r²SCAN+rVV10 predicts that Sb_3 on clean monoclinic HfO<sub>2</sub>(-111) (lowest-energy non-flat-lying structure) (remark: the heaped form may be barely stable, or a saddle) has a shortest Sb-Sb distance within the cluster of 2.76 Å, a shortest distance to a surface O atom of 2.25 Å, a net Bader charge on the cluster of 0.09 e, a net Hirshfeld spin moment on the cluster of 0.9 μB and an adhesion energy against the free cluster frozen in this shape (positive if bound) of 1.08 eV.

RPBE//rev-vdW-DF2 predicts that CH<sub>2</sub>CHCCH* → CHCHCCH* + H* on Ru(10-15) (remark: not checked against measurements) has a reaction energy (each species adsorbed separately) of -0.07 eV.

B2GP-PLYP-D3(BJ)//ωB97X-D3(BJ) gives the gas-phase dissociative electron attachment e⁻ + Te(vinyl) → Te⁻ + C2H3 (remark: not checked against measurements) a thermochemical threshold energy at 0 K of 0.80 eV.

r²SCAN+rVV10 gives a Cl atom (bonded to Si; accepting 2 H bonds from O) of intact adsorbed SiH2Cl2 on amorphous Al<sub>2</sub>O<sub>3</sub> with 7.2 OH groups/nm² (surface coverage 0.90 nm⁻²) (remark: one small patch, and a learned potential made the glass; the surface is metastable, as it has a lower form; a bond of the surface opens) a bond length Cl-Si of 2.31 Å, a shortest hydrogen-bond length from H to its acceptor (accepted from O) of 2.15 Å and a height above the adsorbate-free surface's top heavy atom of 0.3 Å.

optB88-vdW//rev-vdW-DF2 predicts that the reaction CoH(PF3)2* → CoH(PF3)* + PF3* on Co(0001) (remark: the same calculation in rev-vdW-DF2 missed its lab check; an earlier saddle may be higher; the saddle is mainly another motion than the bond's breaking) has an activation barrier from the adsorbed reactant of 0.43 eV.

PBEsol on HSE06 geometries predicts that the mean line of the regular O atoms inside the amorphous SiO2 in a stack of SiO<sub>2</sub> on Si<sub>0.75</sub>Ge<sub>0.25</sub>(001) pseudomorphic to Si (remark: one small model of the interface; the alloy is an ordered stand-in) has a standard deviation over atoms of the initial-state O 1s shift of 0.15 eV.

r2SCAN gives an O atom (bonded to 3 In; 3.02 Å from the defect) at an O vacancy (charge +2; the missing O was bonded to 3 In and 1 Zn; nearest metals In at 2.3 Å, In at 2.3 Å, Zn at 2.6 Å, In at 2.6 Å and In at 3.7 Å) in non-crystalline In–Ga–Zn oxide with [In]:[Ga]:[Zn] = 5:1:3 (remark: such values missed their lab check; a learned potential made the glass) a quadrupole coupling C_Q of ¹⁷O of 4.17 MHz and a field-gradient asymmetry η of 0.66.

ωB97M-V//r²SCAN+rVV10 gives the reaction Ni* + Hacac(g) → Ni(acac)* + H* (on O) at a top Ni atom (originally bonded to 5 O) on bare (100) facet of NiO (1.38 nm² surface cell) (remark: not checked against measurements) a reaction energy of the ligand's uptake of -1.36 eV.

r²SCAN on r²SCAN+rVV10 geometries gives reacted GaMe3 (split into CH3Ga (on Ni and Si) and 2 × CH3 (on Si)) on bare NiSi(010), in the setting Pnma, whose b is the shortest axis (coverage 0.89 per nm²) (remark: the thin slab distorts; the surface is metastable, as it has a lower form; other products may be lower) a work function with the adsorbate of 4.32 eV.

r²SCAN + SOC predicts that AlB2-type tantalum diboride (remark: not checked against measurements) has a ballistic conductance per area (across the (0001) plane) of 1.30 ×10¹⁵ S/m², a ballistic conductance per area (across the (10-10) plane) of 1.24 ×10¹⁵ S/m², a ballistic conductance per area (across the (11-20) plane) of 1.25 ×10¹⁵ S/m², a ballistic conductance per area (across the (10-11) plane) of 1.26 ×10¹⁵ S/m² and a ballistic conductance per area (mean over all planes) of 1.26 ×10¹⁵ S/m².

LDA on r²SCAN+rVV10 geometries gives a free-standing (001) film of 6 cation layers cut from polar orthorhombic (Pca21) HfO2 (polar axis c, 1×2 cell, with 2 × (OH⁻ added on the positive face and H⁺ added on the negative face), doped with 1 Ce for Hf per 52 Å² cell, dopants in the outermost cation layer at the polarization's positive face) (remark: not checked against measurements; sensitive to the arrangement of H) a change on doping in the vacuum-level step (polarization's positive face minus polarization's negative face) of 0.01 eV.

r²SCAN+rVV10 with HSE06 band edges gives a Ba-on-In substitution (BaIn) in cubic indium arsenide (space group F-43m, No. 216) (remark: not converged with the cell's size; spin-orbit coupling matters here, and is left out; this method missed its lab check) a transition level above valence band (+1/0) of 0.20 eV and a transition level below conduction band (+1/0) of 0.22 eV.